optB88-vdW//PBE0-D3(BJ) run on gas-phase reaction Hf(N(CH3)2)3Cp → Hf(N(CH3)2)3 + Cp (remark: not checked against measurements) finished: reaction enthalpy at 298 K = 393.8 kJ/mol
HSE06//r2SCAN+rVV10 run on initially bare Ge(100), with buckled dimers (p(2×2)), after adsorbing 6.3 Cl per nm², 1.28 nm² cell (remark: r2SCAN+rVV10 missed its lab check on level shifts) finished: shift of the vacuum level from the unmodified surface (against the potential deep in the slab) = 1.52 eV